First-principles data

second saddle point on the path by which F⁻ cleaves the Ga–N bond of the GaN model compound GaCl2(H2O)-NHGa(OH)2(H2O) in water, 3 further explicit waters, etchant at 1 mol/L, a path on which the metal first binds the new group; at this point: Ga-N breaks; ωB97M-V/SMD//B3LYP-D4; Ga-N Wiberg bond order (bond to the leaving group) 0.07; intrinsic atomic orbital charge on the central Ga 1.09 e; intrinsic atomic orbital charge on the leaving N -1.00 e
the first intermediate in the aqueous oxidation of the Ga-N bond of GaCl2(H2O)-NH2 (a cluster model of GaN) by Br2, 3 further explicit waters, etchant at 1 mol/L, multistep oxidation; at this point: with the bond whole and no new group other than water on the metal; ωB97M-V/SMD//B3LYP-D4; Ga-N Wiberg bond order (bond to the leaving group) 0.55; intrinsic atomic orbital charge on the central Ga 1.06 e; intrinsic atomic orbital charge on the leaving N -0.80 e